Calculated properties

Q: What does r2SCAN ΔSCF on r2SCAN+rVV10 geometries give for a C atom (bonded to 3 H and C; one of 8 alike) of intact adsorbed Hf(OiPr)4 on SiO2(101) (α-cristobalite, single SiOH: 4.9 nm⁻²) (coverage = 0.61/nm2) (remark: not checked against measurements; at best metastable, as a reacted form is lower)?
A: The core-level C 1s binding-energy shift (relative to C bonded to 3 H and C in gaseous Hf(OiPr)4) is -0.21 eV, the initial-state part of the C 1s shift (relative to C bonded to 3 H and C in gaseous Hf(OiPr)4) is 0.32 eV and the final-state (screening) part of the C 1s shift (relative to C bonded to 3 H and C in gaseous Hf(OiPr)4) is -0.53 eV.

Q: What does r2SCAN ΔSCF on r2SCAN+rVV10 geometries give for a C atom (in CHF; bonded to H and F, and to 2 Ru of the surface) of reacted CF (turned into CHF (with H from the slab, on Ru)) on H_fcc/Ru(0001) at θ_H = 1 (coverage = 0.99/nm2) (remark: not checked against measurements; other products may be lower)?
A: The carbon 1s core-electron binding energy shift (ΔCEBE) from C bonded to 4 H in gaseous CH4, after addition of the work function of the surface without adsorbate is -1.14 eV, the C 1s binding-energy shift excluding final-state relaxation, with the pre-adsorption surface work function added (reference: C bonded to 4 H in gas-phase CH4) is 3.59 eV and the screening contribution ΔE_scr to the C 1s XPS shift from C with 4 H nearest neighbours in CH4 vapour, after adding the surface's pre-adsorption work function is -4.73 eV.

Task: estimate the PBEsol ΔSCF on r2SCAN+rVV10 geometries result for a C atom (bonded to H and 2 N) of intact adsorbed 1,2,4-triazole on bare (110)-oriented molybdenum surface (coverage = 0.89/nm2) (remark: not checked against measurements).
Answer: core-level C 1s binding-energy shift (relative to C bonded to H and 2 N in gaseous triazole, 1.32 and 1.36 Å from its heavy neighbours, after adding the adsorbate-free surface's work function) -1.57 eV

Task: estimate the PBEsol ΔSCF on r2SCAN+rVV10 geometries result for a C atom (bonded to 3 H and O; one of 4 alike) of intact adsorbed Hf(OMe)4 on amorphous Al2O3 bearing 7.2 OH groups per square nanometer (coverage = 0.90/nm2) (remark: not checked against measurements; one small patch, and a learned potential made the glass; the surface is metastable, as it has a lower form; partly dissociated, with a bond stretched by over 18%; a bond of the surface opens).
Answer: C 1s XPS chemical shift from C bound to 3 H and one O in gas-phase hafnium(IV) methoxide -0.66 eV

Task: estimate the r2SCAN ΔSCF on r2SCAN+rVV10 geometries result for a C atom (bonded to 2 H, C and S) of intact adsorbed EtSH on bare monoclinic HfO2(001) (coverage 0.95 per nm²) (remark: not checked against measurements; the surface is metastable, as it has a lower form; at best metastable, as a reacted form is lower).
Answer: core-level C 1s binding-energy shift (relative to C bonded to 2 H, C and S in gaseous EtSH) -0.54 eV, initial-state part of the C 1s shift (relative to C bonded to 2 H, C and S in gaseous EtSH) 0.79 eV and final-state (screening) part of the C 1s shift (relative to C bonded to 2 H, C and S in gaseous EtSH) -1.33 eV

Task: estimate the HSE06 ΔSCF on r2SCAN+rVV10 geometries result for a C atom (bonded to 3 H and C; one of 3 alike) of intact adsorbed AlEt3 on β-Si3N4(0001) with 6.0 NH2 and 6.0 NH per nm² (coverage 0.67 per nm²) (remark: not checked against measurements).
Answer: ΔBE(C 1s) vs. C bonded to 3 H and C in AlEt3(g) -2.08 eV